First-principles data

Calculations on monoclinic Al1 Bi1 In3 P3 in Pm with r2SCAN yield a volume of 27.1 Å^3/atom.

Calculations on monoclinic O9 Pb3 Sn1 Ti2 in Pm with PBEsol yield a volume of 12.9 Å^3/atom.

Calculations on rhombohedral Ag1 Cu6 in R-3m with LDA yield a volume of 11.7 Å^3/atom.

With EAM (force field), we obtain for TiW2Mo4Al in R3m (R3m order with 75% unlike pairs) a volume of 16.3 Å^3/atom.